CrB-type TaB(111) contact on trigonal Te(10-10) | r2SCAN+rVV10 with HSE06 band edges (remark: this method failed a lab check: a barrier's change between two metals on one substrate) | electron barrier 0.28 eV | hole barrier 0.13 eV
LaPt2 contact on Ga2AsSb(110) | r2SCAN with HSE06 band edges (remark: this method failed its lab check) | electron barrier 0.09 eV | hole barrier 0.32 eV